Computed values

| compound | symmetry | case | method | remark | result |
|---|---|---|---|---|---|
| Au2AgZn4 | R-3m, No. 166 | - | MACE-MPA-0 (machine-learned potential) | - | C44 9.16 GPa; polycrystalline Poisson's ratio ν (Hill average) 0.410; longitudinal sound velocity vl (polycrystalline) 3.179 km/s; speed of sound (shear waves, polycrystal) 1.241 km/s; Debye temperature from elastic constants 161.7 K |
| (0001) Pt3AuSb8 surface | R-3, No. 148 | 7.5 Å thin film | HSE06 | - | WF 4.74 eV |
| Y2ZnAl | Fm-3m, No. 225 | - | PBEsol | - | density of states within about 0.2 eV of the Fermi energy 0.631 states/eV per atom; mean carrier speed at the Fermi energy 3.587 10⁵ m/s |
| ScIn4GaN6 | Cm | C substituting for N (site 5 of 6), 1 in 18 | DD-RSH-CAM | - | calculated maximum gap around the Fermi energy 1.645 eV; calculated ε(lowest unoccupied) − ε(highest occupied) 1.645 eV; total magnetization of the cell 1 μB; largest single-site spin moment (m_max) 0.554 μB |
| K3TiCl6 | R-3, No. 148 | - | HISS | - | net magnetic moment μ 0.10 μ_B/atom |
| WCl4 (tungsten(IV) chloride) | C2/m, No. 12 | neutral native chlorine interstitial, supercell of 40 atoms | PBEsol | doubtful | total magnetization of the cell 0.000 μB; largest single-site spin moment (m_max) 0.000 μB |
| PdNi2Ge4 | R-3m, No. 166 | neutral germanium vacancy (6-fold site), 28-atom cell, chemical potentials of the pure elements | MACE-MPA-0 (machine-learned potential) | - | formation energy 1.70 eV |
| Sc3Co2Pd | P4/mmm | (110) surface, 4.4 Å film | r²SCAN+rVV10 | - | surface energy σ 1.85 J m⁻² |
| (11-20) KRhSe2 surface | R3m, No. 160 | 5.7 Å thin film | PBEsol | - | surface energy σ 0.70 J m⁻² |
| Yb2FeS4 | I4_1/amd, No. 141 | - | HSE06 | 4f moments left out | largest single-site spin moment (m_max) 3.483 μB |
| (010) Ag3Al5 surface | Cm, No. 8 | 4.4 Å thin film | r2SCAN | - | surface energy σ 0.98 J m⁻² |
| Pb2Cd2S3Te | Pm, No. 6 | antimony replacing lead (4-fold site), on 1 of 8 sublattice sites | HSE06 | - | calculated maximum gap around the Fermi energy 1.548 eV; calculated ε(lowest unoccupied) − ε(highest occupied) 0.000 eV |